First-principles data

| Compound | System | Functional | Remark | Result |
|---|---|---|---|---|
| Ta solute atom at the [0001]-tilt Σ7 (21-30) symmetric GB in hexagonal close-packed Ru | on the Ru site under the strongest compression, 1 solute/0.61 nm² | DFT-r2SCAN | this method missed its lab check | E_seg vs. substitutional solute in bulk Ru (E_seg < 0: segregation favored) -0.21 eV |
| [TeOF5(OH)]²⁻(aq) | pentagonal dipyramidal, spin singlet | ωB97M-V/SMD//B3LYP-D4 with no outer waters | - | smallest Te–F Wiberg bond index (WBI) 0.38; max. WBI(Te–F) 0.39; WBI(Te–O_oxo) 1.00; WBI(Te–OH) 0.65 |